| Crystal | Case | Theory | Remark | ⁷¹Ga quadrupolar coupling constant C_Q [MHz] | EFG asymmetry parameter η |
|---|---|---|---|---|---|
| a-In–Ga–Zn–O with cation ratio In:Ga:Zn = 1:2:1 | Ga atom (neighbours O at 1.84, 1.86 and 1.87 Å; H at 1.60 Å; nearest metal Zn at 3.01 Å; 1.6 Å from the defect) at an O vacancy holding one H (charge +1; as H on metal; the missing O was bonded to 2 Ga and 1 Zn; nearest metals Ga at 1.7 Å, Zn at 2.2 Å, Ga at 2.9 Å, Ga at 3.0 Å and Zn at 3.3 Å) | DFT-r2SCAN | such values missed their lab check; a learned potential made the glass; includes a lasting rearrangement of the glass; the sign means little, as η is near 1 | 13.8 | 0.96 |